DFT results

At the r²SCAN level, Gd3NbO7 [C222_1, orthorhombic] (external pressure of 10 GPa) shows a largest atomic spin magnetic moment of 6.743 μB. At the GGA-PBEsol level, Mg3AlB8 [P6/mmm, hexagonal] shows a ΔEf of -0.15 eV per atom.